WC gives the Ru_Fe defect in FeCu4Al5 [P4/mmm] (1 of 4 replaced) (remark: doubtful: it includes the strain energy of another functional's geometry) an energy of substitution of -0.68 eV.

r2SCAN gives PtNiAl2(1 0 0) [I4/mmm] (d_slab = 10.4 Å) an electronic DOS in a window of about ±0.2 eV centered on the Fermi energy of 0.389 states/eV per atom.

PBEsol predicts that In3AlP3Sb [Cm] has a cell length a of 7.241 Å, a unit cell dimension b of 4.193 Å, a c of 14.00 Å, a crystal density of 4.649 g/cm^3, a mean distance to the closest neighbouring atom of 2.512 Å and an average distance d_avg from In to the 4 nearest atoms of 2.615 Å.

PBEsol gives the (010) surface of CdPbO2 [P21/m] (4.0 Å film) a mean distance to the closest neighbouring atom of 2.033 Å, a film thickness t from the outermost nuclear positions of 2.283 Å and a minimum interatomic distance of 1.991 Å.

EAM (force field) gives PtAl(1 1 0) [P4/mmm] (d_slab = 11.4 Å) a specific surface energy of 1.35 J/m2.

PBEsol gives MgAl5 [C2/m] a cell length a of 14.94 Å, a unit cell dimension b of 2.919 Å, a c of 4.983 Å, a crystal density of 2.581 g/cm^3, a mean distance to the closest neighbouring atom of 2.843 Å and an interaxial angle β in the conventional cell of 109.5 °.

HSE06@PBE predicts that ordered Al0.5Ga0.5As [Cm] has a theoretical Eg of 1.72 eV.

PBE+D3(BJ) gives the V_Se⁰ defect (site 3 of 4) in NbSeTe [P3m1] (36-site supercell, all Δμ = 0 relative to the elemental phases) an energy of formation of 2.77 eV.